Computed values

Calculations on the reaction InF3(C2H4)(g) + e⁻ → InF2(C2H4)(g) + F⁻(g) with CCSD(T)//ωB97X-D3(BJ) (remark: not checked against measurements) yield a thermochemical threshold at 0 K of 1.42 eV. Calculations on the gas-phase dissociative electron attachment e⁻ + MoCl2(PMe3) → MoCl(PMe3)⁻ + Cl with B2GP-PLYP-D3(BJ)//ωB97X-D3(BJ) (remark: not checked against measurements; spin-contaminated; an electronic state is unsure) yield a thermochemical threshold at 0 K of 3.94 eV. With ωB97M-V//ωB97X-D3(BJ), we obtain for ion-pair production in the gas phase (e + AsFBr2 → AsBr2⁺ + F⁻ + e) (remark: not checked against measurements) a thermochemical threshold at 0 K of 9.49 eV. With ωB97M-V//ωB97X-D3(BJ), we obtain for the gas-phase dissociative electron attachment e⁻ + InMe(NMe2)2 → In(NMe2)2⁻ + CH3 (remark: not checked against measurements) a thermochemical threshold at 0 K of 0.68 eV. With r2SCAN-D4//ωB97X-D3(BJ), we obtain for the gas-phase dissociative ionization e⁻ + BCl3(py) → BCl3⁺ + pyridine + 2 e⁻ (py: pyridine) (remark: not checked against measurements) a thermochemical threshold at 0 K of 12.24 eV. With B2GP-PLYP-D3(BJ)//ωB97X-D3(BJ), we obtain for the gas-phase electron-impact dissociative ionization MoOClI + e⁻ → O⁺ + MoClI + 2e⁻ (remark: not checked against measurements) a thermochemical threshold at 0 K of 20.53 eV. With ωB97M-V//ωB97X-D3(BJ), we obtain for the electron-induced gas-phase heterolytic cleavage of GaCl2(OSiH3) to GaCl2⁻ and SiH3O⁺ with rearrangement of the cation (remark: not checked against measurements) a thermochemical threshold at 0 K of 7.36 eV. With B2GP-PLYP-D3(BJ)//ωB97X-D3(BJ), we obtain for the gas-phase dissociative electron attachment e⁻ + MoF3Cl3 → MoF2Cl3 + F⁻ (remark: not checked against measurements) a thermochemical threshold at 0 K of -0.18 eV. With CCSD(T)//ωB97X-D3(BJ), we obtain for the GaH⁻ + O dissociation channel of electron attachment to an isolated Ga(O)H molecule (remark: not checked against measurements) a thermochemical threshold at 0 K of 4.30 eV. With r2SCAN-D4//ωB97X-D3(BJ), we obtain for the gas-phase dissociative ionization e⁻ + SiF2(OiPr) → SiF(OiPr)⁺ + F + 2 e⁻ (remark: not checked against measurements) a thermochemical threshold at 0 K of 13.65 eV. Calculations on the gas-phase dissociative ionization e⁻ + SbH2(SH) → SbH(SH) + H⁺ + 2 e⁻ with r2SCAN-D4//ωB97X-D3(BJ) (remark: not checked against measurements) yield a thermochemical threshold at 0 K of 16.17 eV. With ωB97M-V//ωB97X-D3(BJ), we obtain for the gas-phase dissociative ionization e⁻ + Ag(CNMe) → Ag + CNMe⁺ + 2 e⁻ (CNMe: methyl isocyanide) (remark: not checked against measurements) a thermochemical threshold at 0 K of 11.68 eV. With r2SCAN-D4//ωB97X-D3(BJ), we obtain for the gas-phase dissociative electron attachment e⁻ + PCl2(OtBu) → PCl2 + OtBu⁻ (remark: not checked against measurements) a thermochemical threshold at 0 K of 1.71 eV. Calculations on the gas-phase electron-impact dissociative ionization SbFCl2 + e⁻ → Cl⁺ + SbFCl + 2e⁻ with CCSD(T)//ωB97X-D3(BJ) (remark: not checked against measurements) yield a thermochemical threshold at 0 K of 16.38 eV. Calculations on the gas-phase dissociative electron attachment e⁻ + La(tBu)Cl2 → La(tBu)Cl⁻ (rearranged) + Cl with ωB97M-V//ωB97X-D3(BJ) (remark: not checked against measurements) yield a thermochemical threshold at 0 K of 4.56 eV. Calculations on the gas-phase electron-impact dissociative ionization SiHFI2 + e⁻ → H⁺ + SiFI2 + 2e⁻ with ωB97M-V//ωB97X-D3(BJ) (remark: not checked against measurements) yield a thermochemical threshold at 0 K of 17.19 eV.